compound  case  theory  remark  result
gaseous SiCl3(OAc)  name: (acetato)trichlorosilane  B2GP-PLYP-D3(BJ)//ωB97X-D3(BJ)  not checked against measurements  IP_vert 11.00 eV; adiabatic IE 10.32 eV; electron affinity E(optimized neutral) − E(optimized anion) 0.47 eV; vertical detachment energy of the anion 2.73 eV
gaseous NbBr3  name: niobium tribromide  ωB97M-V//ωB97X-D3(BJ)  not checked against measurements  IP_vert 8.11 eV; adiabatic IE 7.91 eV; vertical first electron affinity 2.08 eV; electron affinity E(optimized neutral) − E(optimized anion) 2.39 eV; vertical detachment energy of the anion 2.62 eV
gaseous RuCp(allyl)  name: (allyl)(cyclopentadienyl)ruthenium  PBE0-D3(BJ)//ωB97X-D3(BJ)  not checked against measurements  IP_vert 6.91 eV; adiabatic IE 6.63 eV; vertical first electron affinity 0.28 eV; electron affinity E(optimized neutral) − E(optimized anion) 0.65 eV; vertical detachment energy of the anion 1.02 eV
gaseous TeBr4  name: tellurium tetrabromide  B2GP-PLYP-D3(BJ)//ωB97X-D3(BJ)  not checked against measurements  IP_vert 9.49 eV; adiabatic IE 9.21 eV; vertical first electron affinity 2.10 eV; electron affinity E(optimized neutral) − E(optimized anion) 3.50 eV; vertical detachment energy of the anion 4.25 eV
gaseous Au(C2H4)  name: (ethylene)gold  r²SCAN-D4//ωB97X-D3(BJ)  not checked against measurements  IP_vert 7.33 eV; adiabatic IE 6.92 eV; vertical first electron affinity 0.91 eV; adiabatic electron affinity (anion is a weakly bound complex of fragments) 1.67 eV; VDE of the anionic complex of weakly interacting fragments 2.39 eV
gaseous SF2Br  name: bromodifluorosulfur  PBE0-D3(BJ)//ωB97X-D3(BJ)  not checked against measurements  IP_vert 10.48 eV; vertical first electron affinity 2.41 eV; electron affinity E(optimized neutral) − E(optimized anion) 3.41 eV; vertical detachment energy of the anion 3.83 eV
gaseous RhMeCl  name: chloro(methyl)rhodium  r²SCAN-D4//ωB97X-D3(BJ)  not checked against measurements  IP_vert 8.57 eV; adiabatic IE 8.48 eV; vertical first electron affinity 1.55 eV; electron affinity E(optimized neutral) − E(optimized anion) 2.04 eV; vertical detachment energy of the anion 2.55 eV
gaseous GaH2Me  name: dihydrido(methyl)gallium  ωB97M-V//ωB97X-D3(BJ)  -  IP_vert 10.40 eV
gaseous Ru(CO)5  name: pentacarbonylruthenium  ωB97M-V//ωB97X-D3(BJ)  not checked against measurements  IP_vert 8.44 eV; adiabatic IE 7.39 eV; electron affinity E(optimized neutral) − E(optimized anion) 0.56 eV; vertical detachment energy of the anion 1.77 eV
gaseous AlF3(OMe2)  name: (dimethyl ether)trifluoroaluminium  ωB97M-V//ωB97X-D3(BJ)  not checked against measurements  IP_vert 12.42 eV; adiabatic ionisation potential (AIP) for forming the cation as weakly bound fragments 10.94 eV
gaseous AlMe(tBu)  name: (tert-butyl)(methyl)aluminium  B2GP-PLYP-D3(BJ)//ωB97X-D3(BJ)  not checked against measurements  IP_vert 6.69 eV; vertical first electron affinity 0.65 eV; electron affinity E(optimized neutral) − E(optimized anion) 0.96 eV; vertical detachment energy of the anion 1.18 eV
gaseous WCl5(AsH3)  name: (arsine)pentachlorotungsten  r²SCAN-D4//ωB97X-D3(BJ)  not checked against measurements  IP_vert 7.96 eV; adiabatic IE 7.83 eV; vertical first electron affinity 2.79 eV; electron affinity E(optimized neutral) − E(optimized anion) 3.12 eV; vertical detachment energy of the anion 3.28 eV
gaseous pyrimidine  -  r²SCAN-D4//ωB97X-D3(BJ)  this method's mean absolute error is over its lab check's limit  IP_vert 9.32 eV
gaseous TeEtF  name: ethylfluorotellurium  ωB97M-V//ωB97X-D3(BJ)  not checked against measurements  IP_vert 8.39 eV; adiabatic IE 8.33 eV; vertical first electron affinity 0.20 eV; electron affinity E(optimized neutral) − E(optimized anion) 0.97 eV; vertical detachment energy of the anion 1.87 eV
gaseous LaF  name: lanthanum monofluoride  PBE0-D3(BJ)//ωB97X-D3(BJ)  not a one-electron transition, so may not be a spectrum's first strong band  IP_vert 5.61 eV
gaseous nacnac  name: the neutral radical of the N,N'-dimethyl-2,4-pentanediiminato ligand  B2GP-PLYP-D3(BJ)//ωB97X-D3(BJ)  not checked against measurements; spin-contaminated  IP_vert 7.52 eV; IE_ad (rearranged cation structure) 4.25 eV; vertical first electron affinity 1.44 eV; vertical detachment energy of the anion 2.03 eV
gaseous NiF(dmamp)  name: (1-dimethylamino-2-methyl-2-propoxo)fluoronickel  r²SCAN-D4//ωB97X-D3(BJ)  not checked against measurements  IP_vert 8.03 eV; adiabatic IE 7.62 eV; electron affinity E(optimized neutral) − E(optimized anion) 0.68 eV; vertical detachment energy of the anion 1.07 eV
gaseous RuO2Br2  name: dibromodioxoruthenium  r²SCAN-D4//ωB97X-D3(BJ)  not checked against measurements  IP_vert 9.53 eV; adiabatic IE 9.39 eV; vertical first electron affinity 2.70 eV; electron affinity E(optimized neutral) − E(optimized anion) 3.26 eV; vertical detachment energy of the anion 3.31 eV
gaseous NFBr  name: bromofluoronitrogen  CCSD(T)//ωB97X-D3(BJ)  not checked against measurements  IP_vert 10.42 eV; adiabatic IE 10.31 eV; vertical first electron affinity 1.30 eV; adiabatic electron affinity (anion is a weakly bound complex of fragments) 1.94 eV; VDE of the anionic complex of weakly interacting fragments 3.28 eV
gaseous InCl2(NHtBu)  name: (tert-butylamido)dichloroindium  B2GP-PLYP-D3(BJ)//ωB97X-D3(BJ)  not checked against measurements  IP_vert 9.05 eV; vertical first electron affinity 0.41 eV; electron affinity E(optimized neutral) − E(optimized anion) 1.73 eV; vertical detachment energy of the anion 2.95 eV
gaseous GeMe(OMe)2  name: dimethoxo(methyl)germanium  B2GP-PLYP-D3(BJ)//ωB97X-D3(BJ)  not checked against measurements  IP_vert 7.75 eV; adiabatic IE 6.51 eV; vertical first electron affinity 1.13 eV; electron affinity E(optimized neutral) − E(optimized anion) 1.94 eV; vertical detachment energy of the anion 2.59 eV
gaseous Ni(CO)3(NCMe)  name: (acetonitrile)tricarbonylnickel  B2GP-PLYP-D3(BJ)//ωB97X-D3(BJ)  not checked against measurements; the double hybrid and the other functionals disagree  IP_vert 9.29 eV; adiabatic IE 8.96 eV
gaseous Ru(PhEt)(dmbd)  name: (2,3-dimethylbutadiene)(ethylbenzene)ruthenium  PBE0-D3(BJ)//ωB97X-D3(BJ)  not checked against measurements  IP_vert 6.58 eV; adiabatic IE 6.03 eV
gaseous MoCpH(CO)2  name: dicarbonyl(cyclopentadienyl)hydridomolybdenum  ωB97M-V//ωB97X-D3(BJ)  not checked against measurements; a ground state's spin is unsure  IP_vert 7.39 eV; adiabatic IE 7.05 eV; vertical first electron affinity 1.26 eV; electron affinity E(optimized neutral) − E(optimized anion) 1.77 eV
gaseous Zr(OMe)4(NH3)  name: amminetetramethoxozirconium  PBE0-D3(BJ)//ωB97X-D3(BJ)  not checked against measurements  IP_vert 8.66 eV; adiabatic IE 7.93 eV
gaseous CH2FCl  name: chlorofluoromethane  B2GP-PLYP-D3(BJ)//ωB97X-D3(BJ)  -  IP_vert 11.77 eV; adiabatic IE 11.56 eV
gaseous MoBr  name: molybdenum monobromide  CCSD(T)//ωB97X-D3(BJ)  not checked against measurements; includes a large, rough spin-orbit shift  IP_vert 8.12 eV; adiabatic IE 8.10 eV
gaseous FeI(CO)  name: carbonyliodoiron  B2GP-PLYP-D3(BJ)//ωB97X-D3(BJ)  not checked against measurements  IP_vert 8.79 eV; adiabatic IE 8.35 eV; electron affinity E(optimized neutral) − E(optimized anion) 1.06 eV
gaseous B(NHMe)3  name: tris(methylamino)borane  ωB97M-V//ωB97X-D3(BJ)  -  IP_vert 8.24 eV
gaseous B(OMe)  name: methoxoboron  PBE0-D3(BJ)//ωB97X-D3(BJ)  not checked against measurements  IP_vert 9.13 eV; adiabatic IE 8.82 eV
gaseous Zn(CF3)  name: (trifluoromethyl)zinc  CCSD(T)//ωB97X-D3(BJ)  not checked against measurements  IP_vert 8.52 eV; adiabatic IE 8.22 eV; vertical first electron affinity 1.60 eV; electron affinity E(optimized neutral) − E(optimized anion) 1.81 eV; vertical detachment energy of the anion 2.21 eV
gaseous SnBrI  name: bromoiodotin  ωB97M-V//ωB97X-D3(BJ)  not checked against measurements  IP_vert 9.21 eV; adiabatic IE 9.04 eV; electron affinity E(optimized neutral) − E(optimized anion) 1.84 eV